Computed values

α-cristobalite SiO₂(101) with a single-silanol density of 4.9 nm⁻², band of the bend of CH bonded to two C and Zr (the 2nd highest in wavenumber of 6 such; one mode per cell) at the reacting site after the step O-SiMe3* + ZrCp(NMe2)3 → O-Zr(C5H5)(NMe2)2* + SiMe3(NMe2) (earlier: SiMe3(NMe2) binds at O-H and loses NMe2 as HNMe2), 1.6 nm² cell / r2SCAN+rVV10 (remark: not checked against measurements; the product may have lower forms) / infrared intensity (per cell, field normal to the surface) 0.0 km/mol